{"compound": "Mn2V3GaS8", "space_group": "R-3m", "method": "DFT (r2SCAN)", "remark": "not the ground state", "magnetic moment [μB/atom]": 1.14}
{"compound": "PbRhF6", "space_group": "R-3m", "method": "AM05", "remark": "doubtful: the smearing may have much effect on the result", "magnetic moment [μB/atom]": 0.11}
{"compound": "Hg2MnPN4", "space_group": "Fmm2", "method": "r²SCAN-L", "magnetic moment [μB/atom]": 0.00}
{"compound": "ZnCoSe2", "space_group": "P-4m2", "method": "r²SCAN+SOC", "remark": "not the ground state", "magnetic moment [μB/atom]": 0.74}
{"compound": "Ta3TiMn8In4", "space_group": "Pm-3m", "method": "PBEsol+SOC", "remark": "doubtful", "magnetic moment [μB/atom]": 0.55}
{"compound": "RbMnSe2", "space_group": "I-4m2", "method": "DFT (PBEsol)", "magnetic moment [μB/atom]": 1.00}
{"compound": "MnIrCoPb", "space_group": "F-43m", "method": "PBEsol+SOC", "magnetic moment [μB/atom]": 1.26}
{"compound": "Mn2CoSi3", "space_group": "Cmmm", "system": "+4.5% [100] uniaxial strain", "method": "DFT (r2SCAN)", "magnetic moment [μB/atom]": 0.00}